Calculated properties

Formula  Symmetry  Case  Theory  Remark  Result  experiment
InGaAl₂Sb₄  R3m  (11-20) surface, 11.0 Å thick  GGA-PBE  -  E_vac − E_CBM 4.15 eV  -
Lu₂SO₂  Ima2  -  r²SCAN+D3(BJ)  -  effective mass of electrons 0.51 m0  -
Cd₂MgSeTe₂  P3m1  (11-20) surface, 4.5 Å thick  HSE06@PBE  -  calculated Eg^dir 2.893 eV  -
BaSrHgBi₂  Ima2  -  MACE-MPA-0 (machine-learned potential)  -  Voigt–Reuss–Hill shear modulus 9.52 GPa; Hill Young's modulus EH 25.31 GPa; maximum zone-centre vibrational frequency of the computational cell 116.0 cm^-1; mixing energy relative to Ba₂HgBi₂ and Sr₂HgBi₂ in the Ibam structure 8.831 meV atom⁻¹; Poisson's ratio from the Hill-averaged bulk and shear moduli 0.330; isotropic aggregate VP 2.285 km s⁻¹  -
plumbous oxide (PbO)  Pmn2₁  2D form, 1L  rev-vdW-DF2  -  cleavage energy 0.28 J/m2  -
Fe₂TeSO₈F₂  C2  -  LDA  not the ground state; doubtful: it includes the strain energy of another functional's geometry  formation energy from the elements -1.47 eV atom⁻¹  -
HfSn  R-3m  -  GGA-PBEsol  -  formation energy from the elements -0.24 eV atom⁻¹  -
C54 titanium disilicide  Fddd  -  GGA-PBE  -  formation energy from the elements -0.56 eV atom⁻¹  formation enthalpy -42.9 kcal/mol (298 K)
FePTe3  C2/m  sheet, 2 layers  rVV10  doubtful  cleavage energy 0.48 J/m2  -
Hf₃S₅Te  -  2D form  LDA  -  valence band maximum below the vacuum level 5.34 eV  -
Ga2SeS  R3m  sheet, 2 layers  optB88-vdW  doubtful  E_vac − E_CBM 4.53 eV  -
Si₃CGe₂  Imm2  -  LAK  -  N(E) within ~0.4 eV of EF 0.055 states/eV per atom  -
Ni3Sn2Sb2  C2/m  -  r²SCAN  doubtful: it includes the strain energy of another functional's geometry  formation energy from the elements -0.12 eV atom⁻¹  -
Sr₂CuO₄  -  (001)-oriented slab, approximately 12 Å thick, indexed in the unit cell of the ordered structure  LDA  -  electron work function 4.14 eV  -
ZrTa₂C₃  P-3m1  (10-10) surface, 11.1 Å thick  PET-MAD-S 1.6 (machine-learned potential)  -  surface formation energy 3.90 J/m2  -
In₃PAsSb  Imm2  (010) surface, 8.9 Å thick  r²SCAN  -  E_vac − E_CBM 4.00 eV  -
ordered TiGa₀.₅Al₀.₅  Pmmm  (110) surface, 4.6 Å thick  r²SCAN  -  surface formation energy 1.85 J/m2  -
Cd3ZnSe2S2  Pmm2  -  GGA-PBE  -  density ρ 4.949 g/cm^3; mean nearest-neighbour (NN) spacing 2.510 Å; unit-cell parameter a 4.173 Å; b-axis length 8.436 Å; length of lattice vector c 5.954 Å; average nearest-neighbor distance around Se (CN = 4) 2.615 Å  -
LiSi2N3  Cmc21  (110) surface, 13.8 Å film  PBE0@PBE  -  valence band maximum below the vacuum level 6.74 eV  -
ZnCd3S4  P-43m  Se substituting for S, 1 in 16  GGA-PBE  -  unit-cell parameter a 5.825 Å; mean distance between the dopant and its 4 nearest neighbours 2.612 Å; volumetric strain based on volume per atom 0.878 %  -
AlCu  R-3m  (11-20) surface, 7.0 Å thick  LDA  -  electron work function 4.46 eV  -
NaAlO2  Pna21  (010) surface, 3.5 Å film  AM05  doubtful: it includes the strain energy of another functional's geometry  surface formation energy 1.48 J/m2  -
Ba3MgNb2O9  P-3m1  neutral O vacancy (next to 1 Mg and 1 Nb), 30-atom cell  GGA-PBEsol  doubtful: the moment doesn't fit the electron count, so bands are partly filled on this k-mesh  net spin magnetization integrated over the cell 0.861 Bohr magnetons; maximum spin magnetic moment on a single atom 0.236 Bohr magnetons  -
aluminum(III) oxide (Al₂O₃)  R3m  Cd_Al center (5-fold site), 1-in-14 replacement  mBJ  -  net spin magnetization integrated over the cell 1 Bohr magnetons; maximum spin magnetic moment on a single atom 0.408 Bohr magnetons  -
CdSnP2  R3m  (11-20) surface, 6.3 Å film  MACE-MPA-0 (machine-learned potential)  -  surface formation energy 0.46 J/m2  -
CoIr₂  C2/c  (001) surface, 10.8 Å thick  GGA-PBEsol  -  N(E) within ~0.2 eV of EF 1.317 states/eV per atom; spin polarization around the Fermi energy -18.32 %; maximum spin magnetic moment on a single atom 1.450 Bohr magnetons  -
Ti8Si5Ge3  P2/m  neutral Si vacancy (site 4 of 4), 32-atom cell  GGA-PBEsol  -  mean outward NN displacement Δr around the defect -0.028 Å; max. displacement of host atoms 0.137 Å  -
HgBa₂CuO₄  P4/mmm  -  GGA-PBEsol  doubtful  N(E) within ~0.4 eV of EF 0.100 states/eV per atom  -
Cu₂As  P4/nmm  (100) surface, 9.6 Å thick  revPBE  -  electron work function 4.42 eV  -
Zr2NC  R-3m  (11-20) surface, 9.8 Å film  MACE-MPA-0 (machine-learned potential)  -  surface formation energy 2.81 J/m2  -
PtCu₂  I4/mmm  -  rev-vdW-DF2  -  N(E) within ~0.2 eV of EF 0.370 states/eV per atom; mean Fermi speed 7.963 10⁵ m/s  -
elemental ruthenium (Ru)  -  (10-10) surface, 9.4 Å thick  EAM (force field)  -  surface formation energy 2.93 J/m2  -